Q: What does DFT-r2SCAN give for the (0001) trigonal Li24 Mg1 P4 Zn7 surface (P3m1) (remark: on the first side of (0001), next to Li and Mg)?
A: The r2SCAN N₂* dissociation barrier is 0.76 eV and the transition-state energy ETS for dissociative adsorption of N₂ (r²SCAN) is -0.04 eV.

Task: estimate the DFT-r2SCAN result for the (001) tetragonal In1 Nd2 Ni2 surface (I4₁/amd) (remark: on the Nd side of (001), next to Nd and Ni).
Answer: r2SCAN N₂* dissociation barrier 1.46 eV, N₂ dissociation barrier starting from the gas-phase molecule at the r2SCAN level 0.07 eV, r2SCAN final-state (FS) energy of N₂ split into neighbouring adsorbates -2.43 eV and transition-state energy ETS for dissociative adsorption of N₂ (r²SCAN) 0.07 eV

Task: estimate the DFT-r2SCAN result for the (10-10) surface of YRh2 (P63/mmc) (remark: on (10−10), next to Rh and Y).
Answer: r2SCAN N₂* dissociation barrier 1.47 eV, transition-state energy ETS for dissociative adsorption of N₂ (r²SCAN) -0.12 eV and r2SCAN final-state (FS) energy of N₂ split into neighbouring adsorbates -0.73 eV